Computed values

rev-vdW-DF2 predicts that the band of the Si-O stretch of O bonded to Hf and Si (mixed with the Hf-O stretch of O bonded to Hf and Si; one mode per cell) at the reacting site before the step O-Hf(C5H5)(NMe2)2* → O-HfH(C5H5)(NMe2)* + MeN=CH2 (earlier: HfCp(NMe2)3 binds at O-H and loses NMe2 as HNMe2) on α-cristobalite SiO2(101) with a single-silanol density of 4.9 nm⁻² (1.6 nm² surface cell) (remark: such values missed their lab check in r2SCAN+rVV10) has a harmonic wavenumber of 1022 cm-1.